First-principles data

XeF₂ adsorbed on F-terminated Si(100)-(2×1) with one F per dimer atom, molecular adsorbate, areal density 0.85 nm⁻²; HSE06-D3//r2SCAN+rVV10 (remark: not checked against measurements; at best metastable, as a reacted form is lower in r2SCAN+rVV10); binding energy to the surface (negative if bound): -0.61 eV